DFT results

Within r²SCAN+rVV10, a 3-layer stack of H-MoTe2 in AbA CaC AcA stacking (sites lettered from the bottom, anions in capitals) (remark: not checked against measurements) is found to have an E_VBM(Γ) − E_vac (top side) of -5.002 eV, a share of the VBM partial charge density in layer 1 from the bottom of 23 %, a share of the VBM partial charge density in layer 2 from the bottom of 58 %, a share of the VBM partial charge density in layer 3 from the bottom of 19 %, a CBM energy at 0.60 of the distance from Γ to K, referenced to the top-surface vacuum level of -3.945 eV and a fraction of the CBM probability density in layer 1 from the bottom of 15 %.